Within r2SCAN with HSE06 band edges, a vacant Sb site (Va_Sb) in Zn2Si2SbAs3 in C2 (remark: further charges may be stable) is found to have an acceptor level (0/−) above E_v of 0.37 eV and an acceptor level (0/−) below E_c of 1.01 eV.
Within HSE06, the Ba-Sn pair (Ba_Hf–Sn_Hf) in monoclinic HfO2 in P21/c (remark: some electrons of Ba_Hf–Sn_Hf(-4) may be the host's own; the host may rearrange around Ba_Hf–Sn_Hf(-4)) is found to have a transition level (2−/4−) above E_v of 4.96 eV and a transition level (2−/4−) below E_c of 0.73 eV.
Within HSE06, Hg vacancy in AgHg2GaS4 in I-42m (remark: further charges may be stable) is found to have a transition level (4+/2+) above E_v of 0.23 eV, a transition level (4+/2+) below E_c of 0.96 eV, a transition level (2+/0) above E_v of 0.60 eV, a transition level (2+/0) below E_c of 0.59 eV, a transition level (0/2−) above E_v of 0.60 eV and a transition level (0/2−) below E_c of 0.59 eV.
A vacant Li site (Va_Li) in Li4SeO5 in C2/c (site 8f at 0.11 0.17 0.44) was studied in HSE06 (remark: further charges may be stable), where its acceptor level (0/−) above E_v equals 1.08 eV and its acceptor level (0/−) below E_c equals 3.73 eV.
Within r2SCAN with HSE06 band edges, substitutional Sn on the As site (Sn_As) in sperrylite (PtAs2) is found to have an acceptor level (0/−) above E_v of 0.00 eV and an acceptor level (0/−) below E_c of 0.60 eV.
Mg vacancy in Mg2BrCl3 in R-3m (site 3a at 0 0 0) was studied in r2SCAN+rVV10 with HSE06 band edges, where its double acceptor level (−/2−) above E_v equals 2.56 eV and its double acceptor level (−/2−) below E_c equals 3.96 eV.
Interstitial Zn in ZnP2S6 in C2/c was studied in r2SCAN with HSE06 band edges (remark: further charges may be stable), where its transition level (2+/0) above E_v equals 1.57 eV and its transition level (2+/0) below E_c equals 1.48 eV.
A vacant Cd site (Va_Cd) in Ag2CdGeTeSe3 in Cm was studied in r2SCAN+rVV10 with HSE06 band edges, where its acceptor level (0/−) above E_v equals 0.30 eV, its acceptor level (0/−) below E_c equals 0.40 eV, its double acceptor level (−/2−) above E_v equals 0.31 eV and its double acceptor level (−/2−) below E_c equals 0.39 eV.
A Zn antisite on the Ag site (Zn_Ag) in AgZn2InS4 in I-42m was studied in r2SCAN with HSE06 band edges, where its donor level (+/0) above E_v equals 2.15 eV and its donor level (+/0) below E_c equals 0.03 eV.
Within r2SCAN with HSE06 band edges, the H interstitial (H_i) in CuNbS3 in Pnma is found to have a donor level (+/0) above E_v of 0.91 eV and a donor level (+/0) below E_c of 0.10 eV.
Substitutional Li on the Mg site (Li_Mg) in MgCd3Te4 in P-43m was studied in DD-RSH-CAM (remark: further charges may be stable), where its transition level (+/−) above E_v equals 0.28 eV and its transition level (+/−) below E_c equals 2.18 eV.
A vacant F site (Va_F) in BaSbO2F in Cmcm was studied in r2SCAN with HSE06 band edges (remark: further charges may be stable), where its donor level (+/0) above E_v equals 2.89 eV and its donor level (+/0) below E_c equals 1.12 eV.
The C-P pair (C_Si–P_Si) in beta-Si3N4 was studied in r²SCAN (remark: C_Si–P_Si(-5) can rearrange into a lower defect; C_Si–P_Si(-5) has rearranged away from the named sites; the host may rearrange around C_Si–P_Si(-5); C_Si–P_Si(-5) may not be converged; some electrons of C_Si–P_Si(-5) may be the host's own), where its transition level (3−/5−) above E_v equals 4.63 eV.
A Nb antisite on the Mg site (Nb_Mg) in columbite-type MgNb2O6 was studied in HSE06 (remark: further charges may be stable), where its acceptor level (0/−) above E_v equals 4.49 eV, its acceptor level (0/−) below E_c equals 0.82 eV, its transition level (−/3−) above E_v equals 4.52 eV and its transition level (−/3−) below E_c equals 0.79 eV.
Substitutional Li on the Cu site (Li_Cu) in enargite-type Cu3PS4 (site 2a at 0 0.15 0) was studied in r2SCAN with HSE06 band edges (remark: further charges may be stable), where its transition level (0/2−) above E_v equals 2.02 eV and its transition level (0/2−) below E_c equals 0.22 eV.
Within HSE06, the Rh self-interstitial (Rh_i) in delafossite CuRhO2 is found to have a double donor level (2+/+) above E_v of 0.19 eV, a double donor level (2+/+) below E_c of 2.07 eV, a donor level (+/0) above E_v of 0.97 eV and a donor level (+/0) below E_c of 1.29 eV.